Relaxed structures from a DFT study of Ge on Si's site next to S on O's site in SiO2 (P3221)

They can include metastable forms and reference structures, such as a clean host or a free molecule. Learned potentials proposed many of the starting structures, and made any amorphous part.

A periodic cell (GeO95SSi47, charge +1, net moment 1 μB), relaxed in HSE06:
144
Lattice="-12.4556 4.3147 0 -2.4911 -12.9442 0 7.4733 4.3147 10.9336" pbc="T T T"
Si -3.714 -6.331 0.027
Si -11.163 -2.075 0.008
Si -1.227 -2.016 0.082
O -4.786 -10.34 0.639
O -7.166 -6.132 0.664
O -2.257 -6.113 0.68
O -11.97 -5.967 0.653
O -9.749 -1.794 0.72
O -4.782 -1.796 0.706
O -7.287 2.517 0.687
O -12.277 2.599 0.827
O -9.783 1.784 1.044
O -12.231 -2.547 1.12
O -7.26 -2.522 1.106
O -4.778 1.865 1.059
O -9.602 -6.872 1.172
O -4.711 -6.826 1.195
O -2.304 -2.458 1.194
S -2.129 -11.802 1.364
Si -11.027 -6.569 1.843
Si -6.167 -6.593 1.845
Si -1.2 -6.575 1.808
Si -8.67 -2.245 1.83
Si -11.148 2.034 1.848
Si -6.203 2.07 1.791
Si -4.017 -10.837 1.933
Si -3.767 -2.295 1.854
O -6.652 -7.976 2.521
O -11.665 -7.92 2.452
O -1.683 -7.95 2.512
O -4.229 -3.696 2.496
O 0.82 -3.658 2.507
O -9.14 -3.608 2.548
O -6.631 0.69 2.5
O -2.183 0.832 2.591
O -3.555 -9.713 2.938
O -1.068 -5.43 2.936
O -8.52 -1.08 2.938
O -6.079 3.22 2.912
O -10.946 -5.461 3
O -6.106 -5.454 2.985
O 1.529 -1.167 2.996
O -3.727 -1.205 3.052
Si -7.601 -8.662 3.635
Si -0.11 -4.341 3.639
Si -7.562 0.011 3.635
Si -10.016 4.311 3.642
Si -2.594 -8.608 3.658
Si -10.033 -4.317 3.683
Si -5.147 -4.347 3.658
Si -2.853 -0.068 3.764
O -3.556 -7.533 4.343
O -1.021 -3.217 4.345
O -8.476 1.137 4.34
O 1.475 1.1 4.323
O -8.517 -7.553 4.355
O -10.994 -3.242 4.394
O -6.048 -3.216 4.363
O -3.772 0.918 4.627
O -1.674 -9.351 4.743
O 0.834 -5.033 4.745
O -1.666 -0.693 4.651
O -4.177 3.527 4.717
O -9.043 3.678 4.748
O -9.082 -5.006 4.783
O -4.207 -5.031 4.778
O -6.63 -0.686 4.751
Si -1.144 -2.019 5.415
Si -8.642 -6.392 5.47
Si -3.698 -6.388 5.473
Si 1.314 -6.379 5.485
Si -6.159 -2.048 5.47
Si 1.313 2.238 5.469
Si -8.614 2.291 5.457
Si -3.737 2.232 5.568
O 0.278 -1.703 6.1
O -2.25 2.475 6.138
O -7.216 -6.154 6.169
O -2.265 -6.123 6.151
O -9.733 -1.785 6.215
O -4.731 -1.806 6.183
O 2.722 2.509 6.195
O -7.204 2.557 6.182
O -4.742 -6.912 6.587
O 0.231 -6.83 6.589
O -7.229 -2.481 6.596
O 2.744 -2.469 6.552
O -2.197 -2.436 6.557
O 0.228 1.759 6.557
O -7.234 6.101 6.576
O -4.729 1.949 6.797
Si 1.311 -2.202 7.239
Si -6.162 -6.621 7.288
Si -1.198 -6.567 7.275
Si -3.626 -2.263 7.265
Si -8.647 -2.246 7.313
Si -1.19 2.033 7.276
Si 3.809 2.049 7.299
Si -6.213 2.142 7.378
O -4.015 -3.701 7.896
O 0.774 -3.572 7.899
O -1.669 -7.93 7.99
O -9.101 -3.617 8.029
O -1.684 0.678 7.997
O 3.33 0.694 8.022
O -6.71 0.754 8.03
O -4.205 5.003 8.036
O -5.988 -5.431 8.363
O -1.085 -5.386 8.367
O -3.535 -1.151 8.441
O 1.44 -1.083 8.392
O -1.05 3.208 8.373
O 3.97 3.206 8.415
O 3.935 -5.417 8.454
O -6.17 3.294 8.504
Si -5.011 -4.329 8.991
Si -0.139 -4.268 9.03
Si 2.39 -8.62 9.12
Si -2.601 -0.018 9.128
Si 2.357 0.024 9.122
Si -7.674 0.083 9.126
Si -0.135 4.324 9.089
Si -5.139 4.338 9.172
O -5.955 -3.106 9.511
O 1.428 -7.51 9.786
O -1.062 -3.181 9.776
O 3.812 -3.145 9.8
O -3.551 1.079 9.828
O 1.403 1.144 9.778
O -1.085 5.45 9.751
O -6.022 5.466 9.912
O 0.82 -4.964 10.129
O -4.193 -4.965 10.225
O -4.192 3.601 10.244
O 0.774 3.65 10.239
O -1.664 -0.689 10.261
O 3.247 -0.646 10.292
O -6.744 -0.498 10.339
O 5.792 3.675 10.296
Ge -5.971 -1.949 10.777
Si 1.245 -6.325 10.851
Si -1.135 -2.055 10.927
Si 1.267 2.275 10.922
Si -1.223 6.581 10.89

A periodic cell (GeO95SSi47), relaxed in HSE06:
144
Lattice="-12.4556 4.3147 0 -2.4911 -12.9442 0 7.4733 4.3147 10.9336" pbc="T T T"
Si -8.614 -6.375 0.013
Si -3.703 -6.332 0.016
Si -1.228 -2.057 0.076
O -11.942 -6 0.597
O -4.78 -10.3 0.659
O -7.162 -6.129 0.665
O -2.254 -6.1 0.684
O -9.757 -1.804 0.708
O -4.788 -1.796 0.719
O -7.268 2.543 0.677
O -12.262 2.469 0.795
O -12.236 -2.561 1.113
O -7.268 -2.536 1.094
O -9.745 1.791 1.058
O -4.775 1.856 1.053
O -9.59 -6.861 1.205
O -4.708 -6.817 1.182
O -2.308 -2.478 1.196
S -2.151 -11.804 1.35
Si -11.052 -6.567 1.822
Si -6.16 -6.594 1.841
Si -1.202 -6.585 1.809
Si -8.677 -2.256 1.817
Si -11.129 2.009 1.844
Si -6.193 2.075 1.782
Si -3.919 -10.836 1.902
Si -3.76 -2.287 1.861
O -6.652 -7.97 2.522
O -11.644 -7.922 2.47
O -1.703 -7.943 2.519
O -4.23 -3.686 2.507
O -9.15 -3.615 2.538
O -11.561 0.619 2.528
O -6.647 0.697 2.484
O -2.181 0.872 2.584
O -3.658 -9.654 2.949
O -1.043 -5.431 2.928
O -8.515 -1.094 2.924
O -6.064 3.212 2.917
O -6.093 -5.458 2.985
O -10.976 -5.449 2.983
O -3.705 -1.192 3.047
O 1.521 -1.182 2.987
Si -7.586 -8.669 3.639
Si -2.631 -8.625 3.645
Si -0.08 -4.35 3.635
Si -7.561 0.001 3.621
Si -10.028 4.304 3.628
Si -10.047 -4.328 3.669
Si -5.144 -4.348 3.664
Si -2.819 -0.041 3.737
O -0.989 -3.205 4.309
O -8.489 1.1 4.344
O -8.499 -7.568 4.377
O -3.539 -7.519 4.37
O -10.983 -3.244 4.4
O -6.06 -3.227 4.363
O 1.489 1.048 4.395
O -1.64 -0.684 4.629
O -3.753 0.904 4.636
O -1.694 -9.38 4.716
O -6.616 -0.695 4.728
O -4.162 3.521 4.72
O -9.036 3.644 4.714
O -9.084 -5.021 4.757
O -4.203 -5.022 4.788
O 0.827 -5.043 4.771
Si -1.132 -2.015 5.385
Si -8.619 2.273 5.443
Si -8.64 -6.393 5.47
Si -3.695 -6.378 5.491
Si 1.314 -6.391 5.5
Si -6.159 -2.053 5.466
Si 1.311 2.234 5.468
Si -3.722 2.222 5.564
O 0.279 -1.709 6.099
O -7.222 -6.135 6.182
O -2.267 -6.104 6.177
O -9.741 -1.791 6.241
O -4.733 -1.823 6.18
O -7.203 2.528 6.164
O -2.245 2.475 6.155
O 2.719 2.544 6.189
O -2.197 -2.454 6.505
O 2.743 -2.475 6.549
O -4.749 -6.893 6.6
O 0.225 -6.849 6.594
O -7.239 -2.474 6.583
O 0.241 1.784 6.588
O -7.24 6.116 6.574
O -4.724 1.935 6.785
Si -3.612 -2.284 7.245
Si 1.312 -2.203 7.239
Si -6.166 -6.591 7.307
Si -1.197 -6.567 7.288
Si -8.642 -2.246 7.331
Si -1.183 2.042 7.293
Si 3.801 2.076 7.292
Si -6.21 2.117 7.361
O -3.976 -3.729 7.872
O 0.773 -3.563 7.915
O -1.67 -7.932 7.997
O -9.086 -3.625 8.037
O -6.702 0.736 8.022
O -1.659 0.685 8.018
O 3.326 0.715 8.012
O -4.212 5.031 8.053
O -5.987 -5.394 8.369
O -1.07 -5.39 8.381
O -3.491 -1.16 8.402
O 1.447 -1.073 8.382
O -1.063 3.221 8.39
O 3.953 3.235 8.403
O 3.943 -5.417 8.464
O -6.166 3.281 8.473
Si -5.003 -4.283 8.991
Si 2.4 -8.624 9.13
Si -0.131 -4.269 9.05
Si -2.592 -0.032 9.126
Si 2.365 0.031 9.113
Si -7.643 0.066 9.147
Si -0.137 4.332 9.1
Si -5.152 4.327 9.162
O -5.873 -3.012 9.458
O 1.458 -7.505 9.805
O -1.062 -3.189 9.796
O 3.836 -3.14 9.789
O -3.551 1.063 9.817
O 1.413 1.147 9.778
O -1.075 5.467 9.758
O -6.074 5.414 9.903
O 0.828 -4.965 10.14
O -4.192 -4.949 10.222
O -4.2 3.58 10.226
O 0.772 3.65 10.246
O -1.66 -0.696 10.266
O 3.258 -0.645 10.277
O -6.716 -0.497 10.347
O 5.783 3.613 10.274
Si 1.282 -6.316 10.875
Ge -6.04 -1.999 10.862
Si -3.699 2.222 10.93
Si 1.269 2.273 10.924
Si -1.212 6.608 10.891

A periodic cell (GeO95SSi47, charge +1, net moment 1 μB), relaxed in DD-r2SCAN (41.7% exact exchange):
144
Lattice="-12.2604 4.2471 0 -2.4521 -12.7414 0 7.3562 4.2471 10.7833" pbc="T T T"
Si -3.635 -6.215 0.03
Si -10.973 -2.025 0.009
Si -1.189 -1.976 0.079
O -4.668 -10.171 0.609
O -7.002 -6.034 0.619
O -2.175 -6.011 0.647
O -11.73 -5.88 0.628
O -7.115 2.489 0.635
O -9.546 -1.768 0.672
O -4.656 -1.761 0.664
O -12.027 2.526 0.773
O -11.992 -2.514 1.143
O -7.093 -2.485 1.128
O -9.562 1.746 1.078
O -4.653 1.831 1.084
O -9.396 -6.761 1.191
O -4.589 -6.728 1.209
O -2.22 -2.43 1.211
S -2.052 -11.616 1.335
Si -10.828 -6.488 1.827
Si -6.052 -6.514 1.817
Si -1.164 -6.498 1.79
Si -3.689 -2.281 1.827
Si -8.516 -2.236 1.805
Si -10.947 1.97 1.828
Si -6.09 2.017 1.766
Si -3.945 -10.689 1.905
O -6.564 -7.892 2.45
O -1.678 -7.872 2.443
O -11.476 -7.836 2.397
O -4.179 -3.676 2.427
O -6.554 0.64 2.426
O -9.011 -3.599 2.476
O -11.457 0.6 2.456
O -2.143 0.759 2.502
O -1.065 -5.389 2.941
O -8.407 -1.109 2.938
O -6.002 3.128 2.913
O -3.53 -9.603 2.952
O -10.792 -5.413 3.001
O -6.024 -5.408 2.974
O -3.682 -1.227 3.041
O 1.49 -1.18 2.984
Si -7.508 -8.518 3.587
Si -2.579 -8.476 3.613
Si -5.085 -4.281 3.607
Si -0.128 -4.274 3.6
Si -9.897 -4.245 3.636
Si -7.464 0.007 3.585
Si -9.871 4.24 3.596
Si -2.828 -0.064 3.706
O -8.416 -7.383 4.246
O -1.028 -3.123 4.246
O -8.367 1.149 4.248
O 1.44 1.12 4.229
O -3.521 -7.375 4.253
O -10.842 -3.142 4.293
O -5.974 -3.132 4.268
O -3.738 0.97 4.495
O -1.669 -0.639 4.641
O -1.661 -9.164 4.719
O -4.152 -4.91 4.747
O 0.797 -4.907 4.739
O -6.534 -0.636 4.718
O -4.137 3.539 4.709
O -8.918 3.653 4.725
O -8.96 -4.877 4.765
Si -1.109 -1.965 5.345
Si -8.489 -6.267 5.393
Si -3.616 -6.262 5.401
Si 1.313 -6.256 5.418
Si -6.038 -1.996 5.393
Si 1.314 2.223 5.396
Si -8.46 2.269 5.386
Si -3.664 2.227 5.487
O -7.045 -6.066 6.037
O -2.169 -6.024 6.026
O 0.328 -1.677 5.981
O -2.17 2.435 6.014
O -9.523 -1.759 6.097
O -4.596 -1.778 6.058
O -7.032 2.513 6.054
O 2.733 2.472 6.08
O -4.608 -6.794 6.541
O 0.286 -6.732 6.546
O -7.056 -2.443 6.544
O -2.103 -2.407 6.513
O 2.756 -2.437 6.508
O 0.273 1.726 6.501
O -7.063 6.001 6.527
O -4.603 1.898 6.732
Si 1.308 -2.192 7.143
Si -6.047 -6.538 7.187
Si -1.159 -6.489 7.177
Si -3.546 -2.256 7.167
Si -8.486 -2.236 7.217
Si -1.157 1.977 7.173
Si 3.772 1.993 7.204
Si -6.092 2.077 7.268
O -1.663 -7.85 7.84
O -3.965 -3.689 7.754
O 0.745 -3.557 7.758
O -1.678 0.624 7.848
O -8.965 -3.606 7.887
O 3.264 0.638 7.876
O -6.622 0.696 7.872
O -4.152 4.884 7.891
O -5.926 -5.374 8.281
O -1.089 -5.343 8.291
O 1.394 -1.104 8.314
O -1.061 3.118 8.292
O 3.895 3.113 8.345
O 3.858 -5.376 8.38
O -3.499 -1.177 8.362
O -6.084 3.194 8.412
Si -4.954 -4.263 8.866
Si -0.161 -4.201 8.908
Si 2.341 -8.49 9.001
Si -2.58 -0.022 9.003
Si 2.302 0.019 8.998
Si -7.566 0.077 8.997
Si -5.08 4.266 9.041
Si -0.156 4.253 8.962
O -5.86 -3.017 9.35
O 1.396 -7.356 9.619
O -1.07 -3.092 9.608
O 3.746 -3.066 9.639
O 1.369 1.16 9.614
O -1.086 5.399 9.585
O -3.519 1.091 9.661
O -5.96 5.411 9.726
O 0.786 -4.845 10.029
O -4.151 -4.856 10.116
O -4.146 3.582 10.142
O 0.746 3.628 10.129
O -1.648 -0.637 10.152
O 3.185 -0.603 10.182
O -6.627 -0.454 10.208
O 5.696 3.654 10.195
Ge -5.842 -1.886 10.614
Si 1.242 -6.204 10.705
Si -1.183 6.498 10.742
Si -1.097 -2 10.777
Si 1.268 2.26 10.772

A periodic cell (GeO95SSi47), relaxed in DD-r2SCAN (41.7% exact exchange):
144
Lattice="-12.2604 4.2471 0 -2.4521 -12.7414 0 7.3562 4.2471 10.7833" pbc="T T T"
Si -8.463 -6.252 0.009
Si -3.627 -6.218 0.015
Si -10.985 -2.042 -0.001
Si -1.19 -2.006 0.075
O -4.661 -10.139 0.622
O -7.001 -6.035 0.617
O -2.174 -5.999 0.646
O -11.71 -5.916 0.571
O -7.103 2.516 0.632
O -9.556 -1.778 0.664
O -4.661 -1.76 0.674
O -12.014 2.414 0.744
O -12 -2.528 1.137
O -7.101 -2.497 1.115
O -9.531 1.75 1.087
O -4.654 1.825 1.077
O -9.39 -6.75 1.219
O -4.588 -6.722 1.192
O -2.222 -2.442 1.218
S -2.063 -11.617 1.346
Si -10.856 -6.488 1.804
Si -6.047 -6.518 1.809
Si -1.171 -6.507 1.789
Si -3.684 -2.273 1.834
Si -8.524 -2.247 1.793
Si -10.931 1.948 1.823
Si -6.083 2.023 1.76
Si -3.848 -10.698 1.87
O -6.566 -7.888 2.449
O -1.706 -7.863 2.447
O -11.45 -7.841 2.419
O -4.179 -3.669 2.433
O -6.568 0.646 2.412
O -9.019 -3.607 2.465
O -11.393 0.565 2.47
O -2.151 0.792 2.49
O -1.047 -5.39 2.932
O -8.402 -1.123 2.925
O -5.988 3.12 2.921
O -3.629 -9.558 2.954
O -10.824 -5.4 2.979
O -6.013 -5.414 2.969
O -3.669 -1.216 3.042
O 1.489 -1.201 2.978
Si -7.495 -8.523 3.59
Si -2.619 -8.498 3.597
Si -9.914 -4.255 3.62
Si -5.081 -4.284 3.607
Si -0.104 -4.281 3.592
Si -7.463 -0.004 3.572
Si -9.879 4.231 3.584
Si -2.803 -0.039 3.681
O -1 -3.112 4.206
O -8.401 -7.394 4.264
O -3.513 -7.371 4.275
O -10.836 -3.139 4.291
O -5.983 -3.145 4.264
O -8.379 1.112 4.254
O 1.454 1.061 4.311
O -3.726 0.959 4.507
O -1.651 -0.63 4.621
O -1.682 -9.195 4.688
O -8.97 -4.89 4.743
O -4.148 -4.907 4.749
O -6.521 -0.647 4.696
O -4.124 3.537 4.713
O -8.905 3.62 4.696
O 0.786 -4.914 4.759
Si -1.1 -1.962 5.314
Si -8.491 -6.266 5.394
Si -3.617 -6.258 5.413
Si 1.312 -6.265 5.427
Si -6.04 -2.005 5.387
Si -8.462 2.249 5.376
Si 1.312 2.22 5.398
Si -3.65 2.221 5.485
O -7.054 -6.044 6.049
O -2.173 -6.013 6.045
O 0.328 -1.685 5.977
O -2.163 2.436 6.028
O -7.03 2.478 6.043
O -9.532 -1.762 6.114
O -4.601 -1.799 6.053
O 2.732 2.511 6.074
O 0.28 -6.748 6.547
O -7.069 -2.445 6.527
O -2.103 -2.431 6.463
O 2.753 -2.444 6.506
O 0.288 1.76 6.54
O -7.07 6.016 6.528
O -4.619 -6.776 6.552
O -4.595 1.894 6.727
Si -3.533 -2.276 7.149
Si 1.307 -2.193 7.14
Si -6.053 -6.507 7.204
Si -1.159 -6.49 7.185
Si -8.484 -2.237 7.228
Si -1.151 1.992 7.191
Si 3.762 2.018 7.197
Si -6.087 2.053 7.259
O -3.931 -3.713 7.739
O -1.665 -7.852 7.845
O 0.741 -3.549 7.772
O -8.961 -3.611 7.891
O -1.653 0.635 7.869
O -6.604 0.676 7.873
O 3.255 0.657 7.862
O -4.161 4.913 7.907
O -5.926 -5.338 8.287
O -1.076 -5.348 8.301
O -3.453 -1.182 8.32
O 1.396 -1.095 8.302
O -1.078 3.136 8.309
O 3.873 3.137 8.335
O 3.868 -5.375 8.383
O -6.084 3.185 8.387
Si -4.95 -4.217 8.869
Si -0.157 -4.203 8.925
Si 2.344 -8.491 9.009
Si -2.572 -0.032 9
Si 2.307 0.025 8.986
Si -7.534 0.058 9.019
Si -5.093 4.258 9.035
Si -0.159 4.263 8.972
O -5.791 -2.932 9.302
O 1.415 -7.349 9.632
O -1.075 -3.101 9.624
O 3.769 -3.064 9.626
O 1.377 1.163 9.613
O -1.073 5.42 9.59
O -3.52 1.078 9.651
O -6.006 5.368 9.724
O 0.791 -4.844 10.04
O -4.153 -4.838 10.117
O -4.155 3.563 10.127
O 0.743 3.628 10.134
O -1.644 -0.642 10.156
O 3.193 -0.606 10.163
O -6.608 -0.46 10.223
O 5.68 3.601 10.174
Si 1.274 -6.195 10.727
Ge -5.92 -1.945 10.707
Si -1.175 6.526 10.744
Si 1.269 2.26 10.773

A periodic cell (GeO95SSi47, charge +1, net moment 1 μB), relaxed in r2SCAN:
144
Lattice="-12.2978 4.2601 0 -2.4596 -12.7802 0 7.3787 4.2601 10.8319" pbc="T T T"
Si -3.637 -6.228 0.025
Si -10.998 -2.018 0.009
Si -1.186 -1.972 0.073
O -4.652 -10.196 0.597
O -6.995 -6.041 0.595
O -2.155 -6.016 0.628
O -11.734 -5.889 0.608
O -4.637 -1.753 0.646
O -7.108 2.516 0.618
O -9.544 -1.762 0.651
O -12.029 2.543 0.743
O -9.557 1.73 1.107
O -4.641 1.824 1.117
O -9.396 -6.781 1.221
O -4.577 -6.763 1.227
O -12 -2.527 1.172
O -7.083 -2.501 1.16
O -2.194 -2.441 1.241
S -2.037 -11.674 1.363
Si -10.854 -6.516 1.838
Si -6.062 -6.542 1.819
Si -1.162 -6.527 1.797
Si -8.534 -2.253 1.813
Si -3.689 -2.294 1.836
Si -10.97 1.963 1.833
Si -6.103 2.017 1.779
Si -3.932 -10.747 1.904
O -11.498 -7.891 2.393
O -6.59 -7.939 2.438
O -1.69 -7.925 2.428
O -4.188 -3.713 2.416
O -11.505 0.576 2.44
O -6.584 0.617 2.416
O -9.044 -3.639 2.461
O -2.146 0.72 2.481
O -3.564 -9.656 2.992
O -10.853 -5.443 3.037
O -6.058 -5.44 3.001
O -1.093 -5.425 2.978
O 1.481 -1.204 3.018
O -8.458 -1.131 2.975
O -6.04 3.122 2.955
O -3.713 -1.249 3.078
Si -7.542 -8.536 3.604
Si -2.599 -8.502 3.625
Si -5.107 -4.292 3.619
Si -0.146 -4.284 3.616
Si -7.503 0.007 3.603
Si -9.906 4.251 3.612
Si -9.943 -4.254 3.65
Si -2.847 -0.063 3.722
O -8.466 -7.381 4.242
O -3.554 -7.381 4.248
O -1.061 -3.113 4.239
O 1.425 1.14 4.224
O -8.421 1.169 4.247
O -10.899 -3.125 4.285
O -6.013 -3.125 4.259
O -3.772 1.004 4.478
O -1.686 -0.612 4.696
O -1.667 -9.162 4.759
O -8.999 -4.86 4.811
O -4.165 -4.896 4.788
O 0.793 -4.885 4.782
O -6.562 -0.611 4.763
O -4.152 3.593 4.759
O -8.953 3.692 4.776
Si -8.511 -6.271 5.418
Si -3.621 -6.27 5.425
Si 1.323 -6.257 5.44
Si -6.053 -1.995 5.414
Si -1.116 -1.966 5.374
Si 1.325 2.244 5.418
Si -8.483 2.283 5.415
Si -3.669 2.25 5.508
O -7.041 -6.067 6.039
O -2.149 -6.032 6.033
O 0.347 -1.68 5.992
O -2.152 2.453 6.017
O -4.588 -1.774 6.063
O -9.524 -1.744 6.099
O -7.028 2.524 6.062
O 2.771 2.49 6.079
O -4.598 -6.821 6.59
O 0.315 -6.757 6.597
O -7.055 -2.47 6.59
O 2.785 -2.457 6.565
O -2.091 -2.44 6.568
O 0.301 1.725 6.551
O -7.056 6.013 6.583
O -4.59 1.89 6.778
Si -6.063 -6.567 7.217
Si -1.155 -6.519 7.21
Si -8.507 -2.254 7.245
Si -3.558 -2.273 7.203
Si 1.313 -2.211 7.18
Si -1.155 1.977 7.204
Si 3.788 1.989 7.237
Si -6.101 2.065 7.299
O -3.997 -3.72 7.783
O 0.743 -3.598 7.779
O -1.666 -7.906 7.851
O -9.008 -3.646 7.89
O -1.684 0.601 7.86
O 3.266 0.61 7.885
O -6.639 0.66 7.88
O -4.173 4.869 7.897
O -5.973 -5.413 8.348
O -1.113 -5.38 8.357
O 3.853 -5.416 8.441
O -3.529 -1.191 8.416
O 1.369 -1.124 8.374
O -1.087 3.114 8.351
O 3.875 3.105 8.406
O -6.119 3.176 8.469
Si -4.995 -4.278 8.918
Si 2.331 -8.514 9.038
Si -0.174 -4.216 8.956
Si -2.598 -0.019 9.042
Si 2.297 0.018 9.037
Si -7.592 0.069 9.037
Si -0.164 4.267 9.002
Si -5.106 4.276 9.078
O -5.926 -3.019 9.379
O 1.377 -7.361 9.642
O -1.1 -3.086 9.635
O 1.356 1.181 9.639
O -1.102 5.438 9.605
O 3.746 -3.063 9.658
O -3.55 1.115 9.682
O -6.003 5.44 9.745
O 0.784 -4.831 10.106
O -4.179 -4.844 10.193
O -1.652 -0.609 10.216
O 3.195 -0.582 10.242
O -4.157 3.625 10.209
O 0.746 3.666 10.196
O -6.642 -0.424 10.277
O 5.709 3.69 10.251
Ge -5.873 -1.893 10.686
Si 1.254 -6.214 10.761
Si -1.094 -1.993 10.825
Si 1.282 2.278 10.823
Si -1.177 6.528 10.792
